Computed values

LiAlTe₂ (lithium aluminum telluride) in I4̄2d, (110) slab, film 6.7 angstroms in thickness
functional: r2SCAN
E_vac − E_CBM: 3.59 eV

sodium cadmium titanium oxide Na₂CdTiO₄ in I4̄, (100) slab, film 7.6 angstroms in thickness
functional: LDA
E_vac − E_CBM: 4.00 eV

thallium bismuth telluride Tl₅BiTe₄ in C2/m, (110) slab, film 8.8 angstroms in thickness
functional: HISS
E_vac − E_CBM: 3.38 eV

Mo₂SSeTe₂, 2D sheet
functional: r2SCAN+D3(BJ)-ATM
remark: doubtful
E_vac − E_CBM: 4.02 eV

RbO4I in I41/a, (001) surface, 12.9 Å film
functional: BLYP
E_vac − E_CBM: 4.68 eV

EuHBr (europium hydride bromide) in P4/nmm, (100) slab, film 8.1 angstroms in thickness
functional: PBEsol
E_vac − E_CBM: 2.01 eV

Ge₂STe in P2₁/m, (110) slab, film 16.4 angstroms in thickness
functional: SCAN+rVV10
E_vac − E_CBM: 4.35 eV

SnTiS₃Se in Cm, 2D sheet, 1 monolayer
functional: GAM
remark: doubtful
E_vac − E_CBM: 6.16 eV

Al₂In₃N₃P₂ in Cm, (010) slab, film 7.2 angstroms in thickness
functional: PBEsol
E_vac − E_CBM: 4.29 eV

indium gallium selenide InGaSe₃ in P2₁/m, 2D sheet, layer count 4
functional: rVV10
E_vac − E_CBM: 5.06 eV

VOF (vanadium(III) oxyfluoride) in P4₁2₁2, (001) slab, film 9.1 angstroms in thickness
functional: r2SCAN
E_vac − E_CBM: 3.65 eV

Sn₃Nb₂S₆Se₄ in Cm, 2D sheet, layer count 2
functional: HISS
remark: doubtful
E_vac − E_CBM: 5.40 eV

CdK₂GeSe₄ in I4̄2m, (100) slab, film 7.9 angstroms in thickness
functional: HISS
E_vac − E_CBM: 3.12 eV

MgSnGe2O6 in C2/c, (001) surface, 8.0 Å film
functional: PBEsol
E_vac − E_CBM: 3.93 eV

molybdenum vanadium oxide Mo₂VO₆ in P4₂/mnm, (001) slab, film 4.2 angstroms in thickness
functional: HISS
remark: doubtful: this k-mesh is coarse for a metal
E_vac − E_CBM: 3.85 eV

CaTiF₆ (calcium hexafluorotitanate) in C2/m, (010) slab, film 11.6 angstroms in thickness
functional: PBEsol
E_vac − E_CBM: 4.83 eV

Cu2HgGeS3Te in Cm, (010) surface, 7.9 Å film
functional: HISS+SOC
E_vac − E_CBM: 4.01 eV

indium gallium antimonide InGaSb₂ in Pmn2₁, (100) slab, film 11.1 angstroms in thickness
functional: PBEsol
E_vac − E_CBM: 3.99 eV

RbIF, (101)-cut slab, film thickness ~8 Å, plane indexed on the ordered lattice, K replacing the outermost Rb atoms
functional: optB88-vdW
E_vac − E_CBM: 2.96 eV

LaCsSTe in R3m, (112̄0) slab, film 11.2 angstroms in thickness
functional: optB88-vdW
E_vac − E_CBM: 2.42 eV

SrMgZn2F8 in Cmmm, (010) surface, 7.0 Å film
functional: PBEsol
E_vac − E_CBM: 3.30 eV

CdZn2STe2 in Imm2, (100) surface, 12.6 Å film
functional: MGGAC
E_vac − E_CBM: 3.52 eV

CaLaCuTe3 in P21/m, (110) surface, 7.7 Å film
functional: PBEsol
E_vac − E_CBM: 3.23 eV

pyrite-type SiN₂, (110) slab, film 6.3 angstroms in thickness
functional: LDA
E_vac − E_CBM: 5.25 eV

manganese rhodium chloride MnRhCl₆ in C2, 2D sheet, 1 monolayer
functional: MS-PBEl
E_vac − E_CBM: 5.98 eV

magnesium lanthanum hafnium oxide MgLa₂HfO₆, (112̄0)-cut slab, ~11 Å thick, outermost O replaced by S
functional: HSE06
E_vac − E_CBM: 3.48 eV

Sr₂Zn₂GeSn in P6̄m2, (112̄0) slab, film 4.5 angstroms in thickness
functional: HSE06
remark: doubtful: this k-mesh is coarse for a metal
E_vac − E_CBM: 2.64 eV

beryllium silver tin telluride BeAg₂SnTe₄ in I4̄2m, (100) slab, film 15.1 angstroms in thickness
functional: SOGGA
E_vac − E_CBM: 4.45 eV

cesium lithium copper bromide CsLiCu₂Br₄ in I222, (010) slab, film 12.5 angstroms in thickness
functional: HISS+SOC
E_vac − E_CBM: 2.49 eV

iron niobium oxide Fe₂Nb₂O₇ in C2/m, (010) slab, film 12.1 angstroms in thickness
functional: HSEsol
remark: doubtful: this k-mesh is coarse for a metal
E_vac − E_CBM: 3.56 eV

Zn₂HgSSe₂ in Cm, (010) slab, film 6.0 angstroms in thickness
functional: HSE06
E_vac − E_CBM: 3.79 eV

yttrium scandium nitride Y₂ScN₃ in Immm, (010) slab, film 7.1 angstroms in thickness
functional: PBEsol
E_vac − E_CBM: 3.12 eV